BaLa2O2 [I4/mmm], (001) surface by r2SCAN+rVV10 -> work function 2.32 eV
GeS [P21/c] by r2SCAN+rVV10 -> formation energy -0.26 eV per atom [experimental value: GeS (orthorhombic, Pnma): formation enthalpy -69 kJ/mol]
triclinic Cu3Ga2Al9O18 [P-1, triclinic] by r2SCAN meta-GGA -> electrons' distance to the next band at their edge 1.04 eV, holes' least distance to the next band, among the states near their edge 0.00 eV, hole mass in the lightest direction 2.26 mₑ, distance from the holes' edge to the other spin's 0.00 eV, holes' distance to the next band at their edge 0.00 eV
KNaIn2F6 [Pc] by r2SCAN+rVV10 -> bulk modulus 47 GPa
monoclinic GdSc15O24 [C2, monoclinic] by r2SCAN meta-GGA (remark: the magnetic order is undecided) -> largest atomic moment 6.81 μB, magnetisation 0.17 T, lead of parallel spins over the best other order 0.0 meV per magnetic atom
Ca3N2 [P-1] by r2SCAN meta-GGA -> shear modulus 23 GPa, Young's modulus 60 GPa
orthorhombic CrMnB3 [Cmcm, orthorhombic] by r2SCAN meta-GGA -> largest atomic moment 3.40 μB, magnetisation 0.00 T, size of the spin polarisation at Fermi level 0.00 %, lead of parallel spins over the best other order -178.5 meV per magnetic atom
triclinic AgBi2TaTe2O10 [P-1, triclinic] by r2SCAN meta-GGA -> electronic permittivity by r2SCAN 5.14